Calculated properties

compound  symmetry  functional  density of states within about 0.2 eV of the Fermi level [states/eV per atom]  mean Fermi velocity [10⁵ m/s]  shear modulus (Hill average) [GPa]  Young's modulus (Hill average) [GPa]  elastic constant C11 [GPa]  elastic constant C12 [GPa]  measured
Ag  Fm-3m  DFT (LDA)  0.256  14.45  37.93  104.1  161.8  121.8  shear modulus 30.3 GPa (293 K, isotropic aggregate), Young's modulus 83 GPa (fcc), C11 124 GPa (fcc, 298 K), C12 93 GPa (single crystal, 300 K)